Simulation summary

compound & case & method & Ru···F separation in the bond undergoing cleavage [Å] & bond order (Mayer) of the Ru–F bond undergoing cleavage & H···O separation in the bond undergoing cleavage [Å] & bond order (Mayer) of the H–O bond undergoing cleavage & forming Ru–O bond length [Å] & Mayer bond order (MBO) of the Ru–O bond being formed \\
\hline
the transition state of the gas-phase protolysis RuF5 + CH3OH → Ru(CH3O)F4 + HF & quartet path & ωB97X-D3(BJ) & 2.10 & 0.44 & 1.37 & 0.28 & 1.94 & 0.77 \\